Simulation summary

DFT-r2SCAN run on AlHF2 [Cc] finished: ΔHf = -2.57 eV per atom
DFT-HSE06 run on B8 MgTe finished: calculated electronic band gap = 1.51 eV; vs measured: MgTe (zincblende, F-43m): band gap = 3.4 eV (direct, low temperature)
DFT-r2SCAN run on Al10NiMgTl2F36 [P-1], (010) surface plane (remark: may be polar) finished: specific surface energy = 0.85 J/m^2
HSE06+D3 run on OsSi [F-43m] finished: calculated Eg^dir = 0.34 eV, calculated fundamental gap including spin–orbit effects = 0.00 eV, crystal density = 10.00 g/cc, energy relative to the most stable decomposition products = 1366 meV per atom; vs measured: OsSi (FeSi type, P213): density = 13.71 g/cm³; OsSi (cubic FeSi type, P213): band gap = 0.34 eV (300 K); OsSi (cubic, P213): band gap = 0.34 eV
DFT-HSE06 run on GeO2 [I4_1/amd] finished: ΔHf = -1.63 eV per atom; vs measured: GeO2 (phase not stated): formation enthalpy = -580 kJ/mol, or -2.004 eV/atom (298 K)
r2SCAN, with independent particles run on Al3Tc3Hf2Sc4 [P-3m1] finished: thin-film extinction coefficient (k) at λ = 365 nm = 3.04, thin-film refractive index (n) at λ = 365 nm = 3.02
DFT-HSE06 run on VHfB4 [Pbam] finished: ΔHf = -0.84 eV per atom
r2SCAN+rVV10 run on LiBiSe2 [P-3m1] finished: bulk elastic modulus = 41 GPa